Simulation summary

1. CaH2O2, neutral O vacancy in a sheet, 35-atom cell: HSE06@PBE (remark: doubtful) ionization potential (IP) 5.44 eV
2. LiBSe₂ (P3m1), (112̄0)-oriented surface, thickness t = 5.3 Å: PBE ionization potential (IP) 5.03 eV
3. LaYGeI₂ (R3m), 2D form, 1-layer slab: PBE+D3(BJ) (remark: doubtful) ionization potential (IP) 4.79 eV
4. galena (lead monosulfide) (Fm3̄m), (001)-oriented surface, thickness t = 15.0 Å: AM05 ionization potential (IP) 4.25 eV; vs expt.: PbS (Fm-3m): ionisation energy = 5 eV (photoemission threshold)
5. BiSbSe₃ (R3m), 2D form, 3-layer-thick film: PBE+D3(BJ) (remark: doubtful) ionization potential (IP) 5.34 eV
6. chalcopyrite CGSe, (110)-oriented surface, thickness t = 7.9 Å: PBE ionization potential (IP) 5.12 eV
7. InGaAl₂P₄ (Cm), (010)-oriented surface, thickness t = 7.9 Å: r2SCAN ionization potential (IP) 5.82 eV
8. WTe₂ (tungsten(IV) telluride), 2D form: r2SCAN ionization potential (IP) 4.80 eV
9. Ga₄AlPAs₄ (Imm2), (100)-oriented surface, thickness t = 4.0 Å: HSE06@PBE ionization potential (IP) 5.81 eV
10. 6H-cadmium diiodide (P3m1), 2D form, 2-layer-thick film: PBEsol+D3(BJ) ionization potential (IP) 6.14 eV
11. InAl₂P₃ (Imm2), (010)-oriented surface, thickness t = 11.9 Å: PBE+D3(BJ) ionization potential (IP) 5.61 eV
12. rutile germanium(IV) oxide (P4₂/mnm), (001)-oriented surface, thickness t = 7.2 Å: PBE0@PBE ionization potential (IP) 8.83 eV